DFT results

Ge4As2Te7 in R-3m was studied in r²SCAN+D4, where its ρ equals 6.27 g/cm3 and its formation energy ΔEcp relative to the most competing phases equals 47 meV atom⁻¹. As measured, it has a density of 6.3 g/cm³ (trigonal, X-ray density).

Within r²SCANh, Cu8ScIn7Se8S8 in C2 is found to have a ρ of 5.12 g/cm3 and a formation energy ΔEcp relative to the most competing phases of 33 meV atom⁻¹.